Calculated properties

DFT (PBEsol) run on amorphous W48Si12C40, melt-quenched (remark: some light atoms bonded to each other; a learned potential made the glass) finished: minimum Si–Si nearest-neighbour separation = 2.37 Å, minimum Si–C interatomic distance = 1.80 Å, minimum Si–W interatomic distance = 2.40 Å, minimum C–C nearest-neighbour separation = 1.35 Å, minimum C–W interatomic distance = 1.96 Å, minimum W–W nearest-neighbour separation = 2.56 Å